Simulation summary

compound	space group	theory	absorptive part of the interband relative permittivity at 3 eV	absorptive part of the interband relative permittivity at 5 eV
uranium platinum carbide U2PtC2	I4/mmm, tetragonal	r²SCAN	17	7.7
CoNiCu2	R3m	r²SCAN	11	4.6